DFT results

[r2SCAN + spin-orbit coupling] As1 Ca4 O1 Sb1 [I4mm]: spin-orbit splitting energy Δ0 of the valence band = 0.39 eV, magnitude of the valence-band spin splitting = 0.00 meV, conduction band spin-splitting energy = 0.00 meV
[r2SCAN + spin-orbit coupling] cadmium hexacyanoosmate(II) [P3̄1m]: spin-orbit splitting energy Δ0 of the valence band = 0.39 eV, magnitude of the valence-band spin splitting = 0.00 meV, α (VB spin splitting) = 0.00 eV Å, conduction band spin-splitting energy = 0.00 meV, CB spin-splitting coefficient α = 0.00 eV Å
[r2SCAN + spin-orbit coupling] K2UZrO6 [Fm-3m]: spin-orbit splitting energy Δ0 of the valence band = 0.018 eV, magnitude of the valence-band spin splitting = 0.00 meV, α (VB spin splitting) = 0.00 eV Å, conduction band spin-splitting energy = 0.00 meV, CB spin-splitting coefficient α = 0.00 eV Å
[r2SCAN + spin-orbit coupling] Ba2 La1 O6 V1 [Fm3̄m]: spin-orbit splitting energy Δ0 of the valence band = 0.018 eV, magnitude of the valence-band spin splitting = 0.00 meV, α (VB spin splitting) = 0.00 eV Å, conduction band spin-splitting energy = 0.00 meV, CB spin-splitting coefficient α = 0.00 eV Å
[r2SCAN + spin-orbit coupling] rubidium tetrathioarsenate [I4̄3m]: spin-orbit splitting energy Δ0 of the valence band = 0.038 eV, magnitude of the valence-band spin splitting = 0.00 meV, conduction band spin-splitting energy = 0.00 meV
[r2SCAN + spin-orbit coupling] zinc aluminum selenide [I4̄2m]: spin-orbit splitting energy Δ0 of the valence band = 0.35 eV, magnitude of the valence-band spin splitting = 0.00 meV, conduction band spin-splitting energy = 0.00 meV, CB spin-splitting coefficient α = 0.05 eV Å
[r2SCAN + spin-orbit coupling] barium cerate [Imma]: spin-orbit splitting energy Δ0 of the valence band = 0.49 eV, magnitude of the valence-band spin splitting = 0.00 meV, α (VB spin splitting) = 0.00 eV Å, conduction band spin-splitting energy = 0.00 meV, CB spin-splitting coefficient α = 0.00 eV Å
[r2SCAN + spin-orbit coupling] BaMg2Ga2N4 [Cm]: spin-orbit splitting energy Δ0 of the valence band = 0.055 eV, magnitude of the valence-band spin splitting = 0.00 meV, α (VB spin splitting) = 0.15 eV Å, conduction band spin-splitting energy = 0.00 meV, CB spin-splitting coefficient α = 0.05 eV Å
[r2SCAN + spin-orbit coupling] C₁₆H₁₄N₄NiO₆S₄ [P1̄]: spin-orbit splitting energy Δ0 of the valence band = 0.16 eV, magnitude of the valence-band spin splitting = 0.00 meV, α (VB spin splitting) = 0.00 eV Å, conduction band spin-splitting energy = 0.00 meV, CB spin-splitting coefficient α = 0.00 eV Å
[r2SCAN + spin-orbit coupling] Y2ZnS4 [Fd-3m]: spin-orbit splitting energy Δ0 of the valence band = 0.094 eV, magnitude of the valence-band spin splitting = 0.00 meV, α (VB spin splitting) = 0.00 eV Å, conduction band spin-splitting energy = 0.00 meV, CB spin-splitting coefficient α = 0.00 eV Å
[r2SCAN + spin-orbit coupling] Cd1 S4 Zn3 [P4̄3m]: spin-orbit splitting energy Δ0 of the valence band = 0.056 eV, magnitude of the valence-band spin splitting = 0.00 meV, conduction band spin-splitting energy = 0.00 meV
[r2SCAN + spin-orbit coupling] Ag1 Al1 Cd2 Te4 [I4̄2m]: spin-orbit splitting energy Δ0 of the valence band = 0.71 eV, magnitude of the valence-band spin splitting = 13 meV, α (VB spin splitting) = 0.28 eV Å, conduction band spin-splitting energy = 0.00 meV
[r2SCAN + spin-orbit coupling] yttrium fluoride [Pm3̄m]: spin-orbit splitting energy Δ0 of the valence band = 0.031 eV, magnitude of the valence-band spin splitting = 0.00 meV, α (VB spin splitting) = 0.00 eV Å, conduction band spin-splitting energy = 0.00 meV, CB spin-splitting coefficient α = 0.00 eV Å
[r2SCAN + spin-orbit coupling] Al1 Ga1 Hg1 Se4 [I4̄]: spin-orbit splitting energy Δ0 of the valence band = 0.37 eV, magnitude of the valence-band spin splitting = 0.00 meV, α (VB spin splitting) = 0.14 eV Å, conduction band spin-splitting energy = 0.00 meV
[r2SCAN + spin-orbit coupling] ZnBeSe2 [Cm]: spin-orbit splitting energy Δ0 of the valence band = 0.39 eV, magnitude of the valence-band spin splitting = 0.00 meV, α (VB spin splitting) = 0.06 eV Å, conduction band spin-splitting energy = 0.00 meV
[r2SCAN + spin-orbit coupling] Cs2 F1 Rb1 Se1 [P4/mmm]: spin-orbit splitting energy Δ0 of the valence band = 0.31 eV, magnitude of the valence-band spin splitting = 0.00 meV, α (VB spin splitting) = 0.00 eV Å, conduction band spin-splitting energy = 0.00 meV, CB spin-splitting coefficient α = 0.00 eV Å
[r2SCAN + spin-orbit coupling] Cu1 Ge1 In1 Se4 [I4̄]: spin-orbit splitting energy Δ0 of the valence band = 0.18 eV, magnitude of the valence-band spin splitting = 0.00 meV, α (VB spin splitting) = 0.07 eV Å, conduction band spin-splitting energy = 0.00 meV
[r2SCAN + spin-orbit coupling] At2 Na4 O1 [I4/mmm]: spin-orbit splitting energy Δ0 of the valence band = 0.37 eV, magnitude of the valence-band spin splitting = 0.00 meV, α (VB spin splitting) = 0.00 eV Å, conduction band spin-splitting energy = 0.00 meV, CB spin-splitting coefficient α = 0.00 eV Å
[r2SCAN + spin-orbit coupling] Al1 Cu4 In3 Se8 [P1]: spin-orbit splitting energy Δ0 of the valence band = 0.12 eV, magnitude of the valence-band spin splitting = 0.00 meV, α (VB spin splitting) = 0.08 eV Å, conduction band spin-splitting energy = 0.00 meV, CB spin-splitting coefficient α = 0.11 eV Å
[r2SCAN + spin-orbit coupling] C₁₂H₂₈BrN [I4̄]: spin-orbit splitting energy Δ0 of the valence band = 0.42 eV, magnitude of the valence-band spin splitting = 49 meV, conduction band spin-splitting energy = 0.00 meV
[r2SCAN + spin-orbit coupling] Be3N2 [Ia-3]: spin-orbit splitting energy Δ0 of the valence band = 0.019 eV, magnitude of the valence-band spin splitting = 0.00 meV, α (VB spin splitting) = 0.00 eV Å, conduction band spin-splitting energy = 0.00 meV, CB spin-splitting coefficient α = 0.00 eV Å
[r2SCAN + spin-orbit coupling] Rb2NaNbTe4 [I-42m]: spin-orbit splitting energy Δ0 of the valence band = 0.42 eV, magnitude of the valence-band spin splitting = 0.00 meV, α (VB spin splitting) = 0.12 eV Å, conduction band spin-splitting energy = 0.00 meV, CB spin-splitting coefficient α = 0.08 eV Å
[r2SCAN + spin-orbit coupling] Li2InAlTe4 [I-4]: spin-orbit splitting energy Δ0 of the valence band = 0.83 eV, magnitude of the valence-band spin splitting = 0.00 meV, α (VB spin splitting) = 0.12 eV Å, conduction band spin-splitting energy = 0.00 meV, CB spin-splitting coefficient α = 0.13 eV Å
[r2SCAN + spin-orbit coupling] Cd1 Se4 Zn3 [Amm2]: spin-orbit splitting energy Δ0 of the valence band = 0.36 eV, magnitude of the valence-band spin splitting = 0.00 meV, α (VB spin splitting) = 0.10 eV Å, conduction band spin-splitting energy = 0.00 meV
[r2SCAN + spin-orbit coupling] Li8 N2 Te1 [I4₁md]: spin-orbit splitting energy Δ0 of the valence band = 0.16 eV, magnitude of the valence-band spin splitting = 4 meV, α (VB spin splitting) = 0.12 eV Å, conduction band spin-splitting energy = 0.00 meV
[r2SCAN + spin-orbit coupling] Ba2 S3 Sr1 [P3̄m1]: spin-orbit splitting energy Δ0 of the valence band = 0.12 eV, magnitude of the valence-band spin splitting = 0.00 meV, α (VB spin splitting) = 0.00 eV Å, conduction band spin-splitting energy = 0.00 meV, CB spin-splitting coefficient α = 0.00 eV Å
[r2SCAN + spin-orbit coupling] S1 Se3 Sr4 [R3̄m]: spin-orbit splitting energy Δ0 of the valence band = 0.35 eV, magnitude of the valence-band spin splitting = 0.00 meV, α (VB spin splitting) = 0.00 eV Å, conduction band spin-splitting energy = 0.00 meV, CB spin-splitting coefficient α = 0.00 eV Å
[r2SCAN + spin-orbit coupling] As4 Ga2 Mg1 Sn1 [I4̄2m]: spin-orbit splitting energy Δ0 of the valence band = 0.32 eV, magnitude of the valence-band spin splitting = 0.00 meV, conduction band spin-splitting energy = 0.00 meV, CB spin-splitting coefficient α = 0.06 eV Å
[r2SCAN + spin-orbit coupling] LaY5N6 [C2/m]: spin-orbit splitting energy Δ0 of the valence band = 0.063 eV, magnitude of the valence-band spin splitting = 0.00 meV, α (VB spin splitting) = 0.00 eV Å, conduction band spin-splitting energy = 0.00 meV, CB spin-splitting coefficient α = 0.00 eV Å
[r2SCAN + spin-orbit coupling] potassium hexafluoroaluminate [Fm3̄m]: spin-orbit splitting energy Δ0 of the valence band = 0.032 eV, magnitude of the valence-band spin splitting = 0.00 meV, α (VB spin splitting) = 0.00 eV Å, conduction band spin-splitting energy = 0.00 meV, CB spin-splitting coefficient α = 0.00 eV Å
[r2SCAN + spin-orbit coupling] half-Heusler HfRhAs: spin-orbit splitting energy Δ0 of the valence band = 0.048 eV, magnitude of the valence-band spin splitting = 12 meV, conduction band spin-splitting energy = 0.00 meV
[r2SCAN + spin-orbit coupling] Cl6 Li1 Rb2 Sc1 [Fm3̄m]: spin-orbit splitting energy Δ0 of the valence band = 0.066 eV, magnitude of the valence-band spin splitting = 0.00 meV, α (VB spin splitting) = 0.00 eV Å, spin-orbit split-off energy of the conduction band = 0.020 eV, conduction band spin-splitting energy = 0.00 meV